DFT results

MoSi2-type Zr2Pd was studied in DFT-r2SCAN, where its superconducting transition temperature for μ* = 0.10 equals 0.65 K and its superconducting transition temperature for μ* = 0.16 equals 0.11 K.

Within DFT-r2SCAN, Ca3 Hf2 N6 Zr1 (C2/m) (at 600 K) is found to have a median heat-carrier MFP of 15 nm, a κ-weighted median phonon speed of 3.7 km/s and a median lifetime of heat-carrying phonons of 3.9 ps.

nickel(II) metavanadate (NiV2O6) (C2/m) was studied in r2SCAN+U, where its net magnetization equals 0.00 μB per atom.

O6 Sn1 Te1 Zn1 (P321) was studied in DFT-HSE06, where its high-frequency relative permittivity equals 3.81, its optical refractive index equals 1.95, its optical anisotropy Δn equals 0.087, its R (below Eg) equals 0.104 and its αe equals 12.0 Å³ per formula unit.